First-principles data

Compound; Symmetry; Case; Theory; Zn–Se nearest-neighbour bond length for charge +2 [Å]; Zn–S nearest-neighbour bond length for charge 0 [Å]
Ge4Se3S; No. 2; Zn_i, an ordered alloy; r2SCAN+rVV10; 2.40; 2.29